NbVMo6 in P4/mmm, Re substituting for Mo (site 2 of 3), 1 in 24 / WC / DOS within ~0.4 eV of EF 0.543 states/eV per atom
orthorhombic ZnTeMoO6 in P21212 / sX-LDA / calculated bandgap energy 3.99 eV